First-principles data

| compound | symmetry | system | functional | remark | result |
|---|---|---|---|---|---|
| FeCo2Ni | P2/m | on the lattice of FeCo2Pd | PBEsol | - | DOS within ~0.2 eV of EF 0.981 states/eV per atom; average Fermi velocity 2.805 10⁵ m/s; spin polarization around the Fermi energy -65.21 %; largest local magnetic moment (spin contribution) 2.693 μ_B |
| L12 AuCu3 | Pm-3m, cubic | - | LDA | - | DOS within ~0.2 eV of EF 0.279 states/eV per atom; average Fermi velocity 8.614 10⁵ m/s |
| PdRuFe2 | P4/mmm, tetragonal | - | PBE | not the ground state | DOS within ~0.2 eV of EF 1.091 states/eV per atom; average Fermi velocity 2.960 10⁵ m/s; spin polarization around the Fermi energy 0.97 %; largest local magnetic moment (spin contribution) 2.446 μ_B |
| PbIn | Pm-3m, cubic | - | PW91 | - | DOS within ~0.2 eV of EF 0.512 states/eV per atom; average Fermi velocity 12.51 10⁵ m/s; C11 35.42 GPa; C12 40.13 GPa; C44 11.91 GPa |
| PtTaVS6 | - | sheet | r²SCAN | - | DOS within ~0.2 eV of EF 0.462 states/eV per atom; spin polarization around the Fermi energy 100 %; largest local magnetic moment (spin contribution) 1.680 μ_B |
| PbLi2NAs | P4/mmm, tetragonal | +0.5% biaxial strain in the (001) plane | WC | - | DOS within ~0.2 eV of EF 0.586 states/eV per atom |
| HgGeSb2 | R3m | +1.6% uniaxial strain along [0001] | PBEsol+D3(BJ) | - | DOS within ~0.2 eV of EF 0.334 states/eV per atom |
| B2 ZrCu | - | - | PBE | - | DOS within ~0.2 eV of EF 1.419 states/eV per atom; average Fermi velocity 2.830 10⁵ m/s |